substitutional gallium (Ga_Hf) near the interface in an amorphous HfO2-on-In3GaZn2O8 stack, both layers amorphous, d = 0.1 Å from interface 1 into a-In3GaZn2O8, local coordination 6 × O / r2SCAN (remark: one site in one model; a metastable level in HSE06; the glass itself may hold the carrier; the same calculation in HSE06 missed its lab check) / (0/-1) charge transition level above the a-In3GaZn2O8 VBM 0.19 eV